DFT results

CoNi5Si3 (space group Amm2) by MACE-MPA-0 (machine-learned potential) => arithmetic mean of the Voigt and Reuss shear moduli 75.75 GPa, Young's modulus E in the Hill approximation 201.1 GPa, Hill-averaged Poisson ratio 0.327, polycrystalline longitudinal elastic wave velocity v_l 6.328 km s⁻¹, polycrystalline shear wave velocity 3.208 km s⁻¹, Debye temperature from elastic constants 482.2 K
In5AlN6 (space group Pm) by vdW-DF (remark: doubtful: it includes the strain energy of another functional's geometry) => enthalpy of formation -0.2 eV/atom